We ran r2SCAN on SnO [P212121] (remark: signs depend on the cell's orientation) and found that its piezoelectric constant d14 is -9.0 pC/N, its piezoelectric constant d25 is -43.6 pC/N and its piezoelectric constant d36 is -4.3 pC/N.